First-principles data

β-gallia, complex of a Ti substitutional on Ga and interstitial H (Ti_Ga–H_i), charge +1, spin 1/2, on the Ga site with 6 O at a mean 2.00 Å, about C1 symmetry, nucleus: Ti with 6 O at 1.95 to 2.21 Å, part of the defect and with the most spin by HSE06 (remark: transition-metal guests' couplings missed their lab check; much of the isotropic part may be the PAW potential's error; the orbital term is left out, and may be large) -> principal ⁴⁷Ti hyperfine value (smallest in size) 24.9 MHz, principal ⁴⁷Ti hyperfine value (middle in size) 29.5 MHz, principal ⁴⁷Ti hyperfine value (largest in size) 80.7 MHz, core-polarization part of the isotropic ⁴⁷Ti hyperfine coupling 61.4 MHz
β-Si3N4 (space group P63/m), P on Si's site next to Ti on Si's site, charge 0, spin 1/2, about C1 symmetry, nucleus: Ti with 4 N at 1.91 to 1.98 Å, part of the defect and with the most spin by HSE06 (remark: transition-metal guests' couplings missed their lab check; much of the isotropic part may be the PAW potential's error; the orbital term is left out, and may be large) -> principal ⁴⁷Ti hyperfine value (smallest in size) 3.29 MHz, principal ⁴⁷Ti hyperfine value (middle in size) 38.1 MHz, principal ⁴⁷Ti hyperfine value (largest in size) 53.3 MHz, core-polarization part of the isotropic ⁴⁷Ti hyperfine coupling 51.8 MHz
monoclinic HfO2 (space group P21/c), Ti on Hf's site next to Y on Hf's site, charge 0, spin 1/2, about C1 symmetry, nucleus: Ti with 6 O at 1.84 to 2.15 Å, part of the defect, 2.79 Å from the atom with the most spin by HSE06 (remark: transition-metal guests' couplings missed their lab check; a lower, rearranged state exists) -> principal ⁴⁷Ti hyperfine value (smallest in size) 1.39 MHz, principal ⁴⁷Ti hyperfine value (middle in size) 1.49 MHz, principal ⁴⁷Ti hyperfine value (largest in size) 1.68 MHz, core-polarization part of the isotropic ⁴⁷Ti hyperfine coupling -1.14 MHz
zinc-blende gallium monoarsenide, Ti substitutional on Ga (TiGa), charge 0, spin 1/2, about D2d symmetry, nucleus: Ti with 4 As at 2.51 to 2.52 Å, part of the defect and with the most spin by HSE06 (remark: transition-metal guests' couplings missed their lab check; much of the isotropic part may be the PAW potential's error; the orbital term is left out, and may be large) -> principal ⁴⁷Ti hyperfine value (smallest in size) 11.4 MHz, principal ⁴⁷Ti hyperfine value (middle in size) 11.4 MHz, principal ⁴⁷Ti hyperfine value (largest in size) 54.3 MHz, core-polarization part of the isotropic ⁴⁷Ti hyperfine coupling 55.4 MHz